Calculated properties

The (111) surface of LiCoGa2 (space group Fm-3m) was studied in r2SCAN+rVV10, where its γ_surf equals 1.31 J/m^2.

CuFeO₈Sr₄ (space group #65) was studied in r²SCAN, where its highest magnetic moment on any atom equals 2.62 Bohr magnetons, its volume magnetization μ0M equals 0.00 T, its magnitude of the spin polarisation of the Fermi-level density of states equals 0.00 % and its lowest energy among non-FM spin configurations, referenced to FM equals -20.6 meV per magnetic atom.

Br₄NaY (space group #13) was studied in HSE, where its theoretical smallest direct band-gap energy Eg,dir equals 5.18 eV.

Within r²SCAN, Na4Nb2SbAsO12 (space group C2) is found to have a volume of 13.2 Å³ per atom.